[HISS+SOC] Mg2Cd2ZnTe5 (#160): calculated band gap = 2.0 eV
[GW (G₀W₀@r²SCAN)] Cs2KRbAu2P2 (#6): calculated lowest direct bandgap = 1.741 eV
[DFT-PBEsol] Sc2B2AlN5 (#160) (remark: without LO-TO splitting): highest phonon wavenumber at q = 0 (without LO–TO splitting) = 819 cm^-1
[MACE-MPA-0 (machine-learned potential)] CaMgSeS (#38), uniaxially strained by -3.6% along [010], zero transverse strain: lowest zone-centre optic mode frequency (negative when imaginary) = -137.2 cm^-1